Computed values

FeRuPd2Ni4B4 in Amm2 by DFT-r2SCAN => mean nearest-neighbour (NN) distance of ruthenium for a coordination number of 15 2.567 Å
ordered Ga₀.₁₂₅Al₀.₈₇₅Sb₀.₂₅As₀.₇₅ in #25 by SevenNet-l3i5 (machine-learned potential) => alloy formation enthalpy from the Pmm2 parent compounds GaAl₇As₈ and GaAl₇Sb₈ 38.57 meV per atom
Sr₂MgAu₃Al₄ intermetallic in #21, Pb on the Al site (site 1 of 3), 1/12 substitution by r²SCAN-L (remark: doubtful: it includes the strain energy of another functional's geometry) => energy of substitution 0.84 eV
Hf₄MnRh₃ intermetallic in #123, (1 1 0) face, film 4.5 angstroms in thickness by DFT-r2SCAN (remark: doubtful) => surface formation energy 1.70 J m⁻²